{"compound": "thermal ALD of Ir on Ir(111) from Ir(Me-amd)(CO)2, then H2O2", "system": "doses: 10 Pa for 2 s then 100 Pa for 10 s, with 5 s purges, Me-amd: N,N'-dimethylacetamidinate", "method": "a mean-field microkinetic model on rev-vdW-DF2 (worse than guessing on published processes)", "remark": "this model missed its lab check; the model has no sink for the precursor's carbon, so any that stays limits growth; by-products leave only because the model's crowding weakens their binding; self-limited growth, with solid C favoured", "net per-cycle Ir growth at 200 °C [atoms/nm²]": 3.2}
{"compound": "[HfF3(OH)(H2O)2]⁰(aq)", "system": "singlet with an octahedral ligand arrangement", "method": "ωB97M-V/SMD//B3LYP-D4 with no outer waters", "lowest Hf–F Wiberg bond index": 0.62, "highest Wiberg bond index (WBI) between Hf and F": 0.69, "Wiberg bond order of the Hf–hydroxide bond": 0.84, "WBI(Hf–OH₂)": 0.33}
{"compound": "bixbyite In2O3", "space_group": "Ia-3", "system": "Fe on In's site, charge 0, spin 5/2, on the In site with 6 O at a mean 2.19 Å, about C2 symmetry, nucleus: O with 3 In at 2.12 to 2.19 Å and 1 Fe at 2.16 Å, 2.16 Å from the atom with the most spin, mean of 2 alike", "method": "HSE06 hybrid DFT", "¹⁷O A-tensor eigenvalue of smallest magnitude [MHz]": -3.94, "intermediate-magnitude principal value of the ¹⁷O hyperfine tensor [MHz]": -4.40, "¹⁷O A-tensor eigenvalue of largest magnitude [MHz]": -13.3, "core-polarization contribution to the ¹⁷O isotropic hyperfine coupling constant [MHz]": 2.20}
{"compound": "InGaZnO4 in the amorphous phase", "system": "O atom (neighbours Zn at 1.93 Å (which has 4 O), In at 2.06 Å (6 O), In at 2.12 Å (5 O)), quenched structure 2, no defects, broadening of 1 eV, energy axis shifted so the ZnO peak matches experiment", "method": "r2SCAN with a full core hole", "remark": "not checked against measurements; a learned potential made the glass", "O K-edge XAS peak cross-section (1st of 4 peaks) [Mb]": 0.75, "O K-edge XAS peak cross-section (peak 2 of 4) [Mb]": 0.85, "O K-edge absorption cross section at the 3rd of 4 peaks [Mb]": 0.95, "absolute height of the 4th of 4 oxygen K-edge XAS peaks [Mb]": 0.37}
{"compound": "0.5 ML O(3-fold hollow)/Mo(110)-(2×1)", "system": "Ru atom (bonded to 7 C) of intact adsorbed tricarbonyl(2,3-dimethylbutadiene)ruthenium, surface coverage 0.89 nm⁻²", "method": "PBEsol ΔSCF on r2SCAN+rVV10 geometries", "remark": "its lab check passed, but had no case like this; its calibration, in a metal, may not carry over; at best metastable, as a reacted form is lower; less sure for a transition metal in a compound", "binding energy of the Ru 3d5/2 photoemission line (zero at the Fermi level, calibrated using one measured line) [eV]": 280.57}
{"compound": "Si3N4/GaN system (polar GaN orientations)", "system": "N atom (bonded to 3 Si at 1.72 to 1.79 Å; 5.7 Å into the amorphous Si3N4 from the interface at the Ga face (0001) of GaN) in a stack", "method": "PBEsol ΔSCF on HSE06 geometries", "remark": "atoms' shifts narrowly missed their lab check; one small model of the interface; includes this model's interface dipole", "N 1s binding energy shift relative to the average inside the GaN layer [eV]": 0.30, "initial-state ΔBE(N 1s) vs. mean line in the GaN interior [eV]": -0.41, "total minus initial-state N 1s core-level shift (both relative to the mean line inside the GaN) [eV]": 0.71}
{"compound": "Si(100)-(2×1), with one H on each dimer atom", "system": "reaction Si-H* + SiHCl3 → Si-SiHCl2* + HCl (ligand exchange on a hydrogen-ended surface), 1.18 nm² cell", "method": "ωB97M-V//r2SCAN+rVV10 with a CCSD(T) cluster correction", "remark": "not checked against measurements", "adsorption energy before reaction (negative if bound) [eV]": -0.35, "reaction energy from separated reactants to separated products [eV]": 0.50, "ΔE_rxn from the separated reactants to the adsorbed products, prior to desorption [eV]": 0.34, "desorption energy of the gas-phase product [eV]": 0.16}
{"compound": "gas-phase conversion of SiHCl3 to SiH3SiHCl2 via silylation by Si2H6 with release of SiH3Cl", "method": "PBE0-D3(BJ)//ωB97X-D3(BJ)", "remark": "not checked against measurements", "enthalpy of reaction at 298 K [kJ mol⁻¹]": 8.0}
{"compound": "amorphous Ga2O3", "system": "O atom (bonded to 3 Ga; 3.66 Å from the defect) at interstitial H (charge +1; as a hydroxyl; nearest metals Ga at 2.4 Å, Ga at 2.6 Å, Ga at 2.6 Å, Ga at 3.1 Å and Ga at 3.4 Å)", "method": "LAK on r2SCAN geometries", "remark": "such values missed their lab check; a learned potential made the glass; includes a lasting rearrangement of the glass", "¹⁷O QCC (C_Q) [MHz]": 5.43}
{"compound": "InSb", "space_group": "F-43m", "system": "coherent twin boundary on (111), a rotation twin, under 3% compressive strain along the plane's normal, counting the work against that constant stress, repeated every 36 Å", "method": "HSE06 on r2SCAN geometries", "remark": "not checked against measurements; a shift away from the gap comes only from the repetition", "calculated band gap reduction [eV]": -0.008, "valence-band offset relative to the perfect crystal (positive when the edge is higher) [eV]": -0.002, "CBM shift relative to the perfect crystal [eV]": 0.006}
{"compound": "non-crystalline Si3N4 functionalized with NH2 at 4.3 groups/nm² and NH at 4.3 groups/nm²", "system": "surface Si atom (bonded to 3 N, and to F of the adsorbate; 2.3 Å below the adsorbate-free surface's top heavy atom) beside reacted SiF4 (split into F3Si (on N) and F (on Si)), surface coverage 0.86 nm⁻²", "method": "r2SCAN on r2SCAN+rVV10 geometries", "remark": "one small patch, and a learned potential made the glass; the surface is metastable, as it has a lower form; other products may be lower", "net Bader charge of the silicon atom in the ground state [e]": 3.12, "Bader charge on core-ionised Si, counting the hole's positive charge [e]": 3.17}
{"compound": "amorphous phase of In-Ga-Zn-O with 2:1:1 cation stoichiometry", "system": "O atom (bonded to 2 In and 2 Zn; 2.51 Å from the defect) at an O vacancy holding two H (charge +2; as one H on metal and a hydroxyl; the missing O was bonded to 1 In, 1 Ga and 2 Zn; nearest metals In at 1.8 Å, Zn at 2.0 Å, Zn at 2.2 Å, Ga at 2.4 Å and Zn at 3.6 Å)", "method": "r2SCAN meta-GGA", "remark": "such values missed their lab check; a learned potential made the glass", "¹⁷O QCC (C_Q) [MHz]": -2.42, "EFG tensor asymmetry": 0.03}